First-principles data

Crystal & Symmetry & Case & Theory & Remark & Result \\
\hline
(0001) face of bare ruthenium & - & ordered monolayer of the alkyne C14H26 (R-C≡CH → RCC* + ½ H2, R = dodecyl), Γ = 4.54 molecules nm⁻², 2/cell & BEEF-vdW on rev-vdW-DF2 geometries & this kind of calculation missed its lab check; such changes were mostly too negative & change in work function on coating -1.25 eV \\
InGaZnO4 & P2/m, #10 & In vacancy, with an ordered cation distribution, In sublattice site surrounded by 6 O at 2.19 Å on average, net spin moment 1 μB when the charge is -2 and 0 μB when it is -3 & HSE06 & the carrier changes its orbital on the way; from an extrapolated curve; such barriers missed their lab check, and real ones can be far lower & classical capture barrier from the configuration-coordinate curves (hole capture at charge -3) 0.06 eV \\
indium-doped HfO2 in the polar Pca2_1 phase, In on 6.25% of cation sites with compensating V_O on 1.56% of O sites & - & (001) film, 0% biaxial strain, one Hf30In2O63 SQS & PBEsol & not checked against measurements & lattice constant a 5.231 Å; lattice constant b 5.028 Å; lattice constant c 5.061 Å \\
Co in place of one Ta atom 2.2 Å below the Ta(110) surface & - & - & rev-vdW-DF2 & - & height of Co above the clean surface's top atoms -2.29 Å; displacement of Co from the lattice site 0.05 Å; distance from Co to the nearest Ta 2.63 Å; Bader charge of Co -0.78 e; largest displacement of a host atom 0.20 Å \\
methylated amorphous SiO2 with 2.8 × 10¹⁴ Si-CH3/cm² and 1.4 × 10¹⁴ OH/cm² (SiOCH model) & - & reaction O-H* + GeCl4 → O-GeCl3* + HCl, 10 Pa gas pressure, 1.45 nm² cell & transition-state theory on rev-vdW-DF2//r²SCAN+rVV10 & this method missed its lab check on sticking probabilities; one patch of a glass that a learned potential made; the slab may have a lower form & log10 of the net rate per site in s⁻¹, ignoring competing reactions (150 °C) -7.8; log10 of the net rate per site in s⁻¹, ignoring competing reactions (250 °C) -6.4; log10 of the net rate per site in s⁻¹, ignoring competing reactions (350 °C) -5.5; log10 of the net rate per site in s⁻¹, ignoring competing reactions (450 °C) -4.7 \\
clean (110) surface of tungsten & - & surface W atom (bonded to 10 W, and to O of the adsorbate; level with the adsorbate-free surface's top heavy atom; one of 3 alike) beside the adsorbed product of the step MoO2Cl2 → MoOCl2* + O*, adsorbed at a surface density of 0.88 × 10¹⁴ per cm² & r²SCAN+rVV10 & the product may have lower forms & shortest bond length W-W 2.68 Å; longest bond length W-W 3.17 Å; bond length W-O (to the adsorbate) 2.05 Å \\
gaseous XeF2 & - & name: xenon difluoride & ωB97M-V//ωB97X-D3(BJ) & not checked against measurements; spin-contaminated & anion vertical detachment energy 4.24 eV \\
Ru(0001) surface covered by disordered RuO2 with 3.8 OH/nm² (Ru native-oxide model) & - & RuO4 adsorbed, lateral cell area: 1.57 nm² & transition-state theory on optB88-vdW//r²SCAN+rVV10 & not checked against measurements; a structure isn't fully relaxed; includes a rearrangement of the surface; its electronic state is in doubt; one patch of a glass that a learned potential made & Arrhenius activation energy of molecular desorption (250 °C) 1.73 eV; log10 of the rate constant of molecular desorption in s⁻¹ (150 °C) -2.6; log10 of the rate constant of molecular desorption in s⁻¹ (250 °C) 1.3; log10 of the rate constant of molecular desorption in s⁻¹ (350 °C) 4.0; log10 of the rate constant of molecular desorption in s⁻¹ (450 °C) 5.9 \\
single potassium adatom on an unsupported perfect monolayer of h-BN & - & - & RPBE on r²SCAN+rVV10 geometries & not checked against measurements & barrier to pass through the sheet from where it lands 10.42 eV \\
the gas-phase dissociative electron attachment e⁻ + C2F6 → C2F5⁻ + F & - & parent molecule: hexafluoroethane & r²SCAN-D4//ωB97X-D3(BJ) & not checked against measurements & thermochemical threshold energy at 0 K 3.57 eV \\
solid Ni(C10H20N3S2)2 (C10H20N3S2 has SMILES CCN(CC)C(=S)N=C([S-])N(CC)CC) & - & molecular crystal, space group P-1, 2 formula units per primitive cell & rev-vdW-DF2 & this method missed its lab check on differences between like compounds; melting and decomposition are ignored; this method overstates metal-organics' vapor pressures, on average over tenfold; a very soft mode may overstate the entropy and pressure; this functional's sublimation energies depend on the pseudopotentials & log10 of the vapor pressure in Pa (25 °C) -16.8; log10 of the vapor pressure in Pa (275 °C) 0.5; log10 of the vapor pressure in Pa (325 °C) 2.2; log10 of the vapor pressure in Pa (375 °C) 3.6; sublimation temperature at a vapor pressure of 1 Torr 596 K \\
ZrCp(NMe2)3 adsorbed on bare Cu(111) & - & coverage 0.67 per nm², intact & rev-vdW-DF2 & - & shortest bond from adsorbate N to surface Cu 2.23 Å \\